Simulation summary

Q: What does CCSD(T)//ωB97X-D3(BJ) give for the gas-phase dissociative ionization e⁻ + BCl3(PMe3) → BCl3⁺ + PMe3 + 2 e⁻ (remark: not checked against measurements)?
A: The thermochemical onset at 0 K is 12.81 eV.

Q: What does r2SCAN+rVV10 give for the band of the symmetric N-H stretch of NH2 bonded to Si (one mode per cell) at the reacting site after the step N-H* + HfI4 → N-HfI3* + HI on NH2/NH-terminated β-Si3N4(0001) (6.0 NH2 nm⁻², 6.0 NH nm⁻²) (1.5 nm² cell) (remark: not checked against measurements; the product may have lower forms)?
A: The integrated IR absorption intensity per cell, polarised along the surface normal is 2.5 km/mol.

Task: estimate the r2SCAN+rVV10 result for one S atom on free-standing graphene with a trivacancy (remark: r2SCAN+rVV10 missed the one such barrier measured; bonds of the sheet break open; only between two bound sites, not for getting free; the top is a crossing of two spin states, not a saddle; leaving the opening costs more).
Answer: barrier height for translocation through the sheet starting from where it lands 0.40 eV

Task: estimate the r2SCAN-D4/SMD//B3LYP-D4 with no outer waters result for the aqueous complexation reaction [Pt(C3H4N2)(H2O)3]2+ + C3H4N2 = [Pt(C3H4N2)2(H2O)2]2+ + H2O (ligand, in any protonation state: pyrazole) (remark: the same calculation in ωB97M-V/SMD missed its lab check; the method's mean absolute error on like measurements is 10.1 log units).
Answer: lg K for complex formation at 25 °C 13.8

Q: What does r2SCAN+rVV10 give for the Co monomer on Al(111) with a quarter of the first-layer atoms replaced by Zn (remark: not checked against measurements; a lower site may have been missed; the adatom is metastable, as it's lower once it enters or rearranges the surface; functionals disagree on its spin; the added element's arrangement is assumed)?
A: The ΔE_hop, easy direction is 0.183 eV.

Task: estimate the optB86b-vdW on r2SCAN geometries result for solute Zn atoms in Ta2N (P-31m, no. 162) (rich limits set by the pure elements or spontaneous vacancies, ignoring other compounds) (remark: not checked against measurements).
Answer: activation energy for interstitial diffusion at equilibrium under Ta-rich conditions, referenced to the most stable site 4.41 eV and activation energy for interstitial diffusion at equilibrium under N-rich conditions, referenced to the most stable site 5.96 eV

Task: estimate the HSE06 ΔSCF on r2SCAN geometries result for a Ga atom (neighbours O at 1.81, 1.85, 1.85 and 1.94 Å; nearest metal Ga at 2.83 Å; 2.6 Å from the defect) at interstitial H (charge +1; as a hydroxyl; nearest metals Ga at 2.5 Å, Ga at 2.6 Å, Ga at 3.1 Å, Ga at 3.4 Å and Ga at 3.5 Å) in amorphous oxide of Ga and Zn in the atomic ratio 5:1 (remark: not checked against measurements; a learned potential made the glass; without the cell's charged background, about 0.2 eV higher per unit of positive charge).
Answer: Ga 2p core-level binding energy shift relative to the Ga average in the defect-free film 0.53 eV

Task: estimate the r2SCAN+rVV10 result for Nd:HfO2 in the non-polar Pbcn phase, with Nd on 6.25% of cation sites and compensating V_O on 1.56% of O sites (clamped to the polar phase's (001) plane at -2% biaxial strain, in its own lowest orientation, one quasi-random Hf30Nd2O63 cell).
Answer: Q_Bader(Nd), mean 2.21 e, Q_Bader(Hf), mean 2.73 e and Q_Bader(O), mean -1.37 e

Task: estimate the r2SCAN result for Ta at an interstitial site in α-Al2O3 (R-3c, no. 167) (in its lowest form at each charge) (remark: not checked against measurements).
Answer: charge-state +3 relaxation volume, Fermi level pinned to the valence band edge 26.4 Å^3, V_rel (q = +3, E_F = CBM) 50.3 Å^3, ∂E^f/∂ε_biax, (001) plane, tensile ε > 0, q = +3, E_F = VBM -314 meV/% and formation energy change per unit tensile strain under [100] uniaxial stress, q = +3, E_F at the valence band maximum -111 meV/%

Q: What does r2SCAN molecular dynamics give for one impact of a neutral 25 eV Ar atom on initially bare monoclinic HfO2(-111), after adding 10.7 HF per nm² (incident along the normal, aimed at a point 0.1 Å from the highest Hf atom, on a line that passes 1.08 Å from F 1.5 Å above the top and 1.79 Å from F 0.9 Å above the top, slab at 0 K, at the moment of the greatest force on the projectile) (remark: the total energy wasn't well conserved; one trajectory, not a mean)?
A: The projectile KE is 2.05 eV.

Task: estimate the optB88-vdW//rev-vdW-DF2 result for Al(C2H5)(acac) adsorbed on Al-terminated Ni2Al3(10-11) (acac: acetylacetonate) (remark: the same calculation in rev-vdW-DF2 missed its lab check).
Answer: energy of formation from Al(s), CH4(g), H2O(g) and H2(g) 2.07 eV

Q: What does RPBE on rescaled r2SCAN geometries give for N trapped at a vacancy of Si in TiSi2 (Cmcm) (the lowest of the inequivalent Si sites, N next to 3 Si and 2 Ti) (remark: not checked against measurements)?
A: The binding energy of interstitial nitrogen to the vacancy excluding ZPE (positive for attraction) is 0.54 eV and the E_b(N–vacancy) for interstitial N (positive = bound, incl. r²SCAN ZPE) is 0.54 eV.